Calculations on Ba2CrFeO5 [Cc] with r2SCAN meta-GGA yield a largest spin moment on one atom of 3.910 μB. In the lab, NiSe (phase not stated) shows a formation enthalpy of -14.1 kcal/mol (298 K). With DFT (PBEsol), we obtain for hexagonal NiSe [P63/mmc] a formation energy of -0.30 eV/atom. Calculations on hcp Li [P63/mmc] (+5.4% shear strain between [11-20] and [1-100]) with PBE+D3 yield a density of states within about 0.2 eV of the Fermi level of 0.476 states/eV per atom, a mean Fermi velocity of 7.617 10⁵ m/s, an energy relative to the unstrained cell of 1.396 meV/atom and a shear stress of 0.373 GPa. Experiment gives unstrained MgSiO3 (enstatite, Pbca) a density of 3190 kg/m³. Calculations on high-temperature clinoenstatite (MgSiO3) (-3% equibiaxial strain in (001)) with r2SCAN meta-GGA yield a lattice constant a of 9.764 Å, a lattice constant b of 8.440 Å, a lattice constant c of 5.353 Å, a density of 3.229 g/cm³, a mean distance to the nearest neighbour of 1.682 Å and a shortest distance from Mg to its first shell of neighbours of 1.962 Å.